DFT results

Q: What does r²SCAN give for the (101) surface of Ca4Al6O12(O2) [#42]?
A: The surface energy σ is 1.40 J m⁻².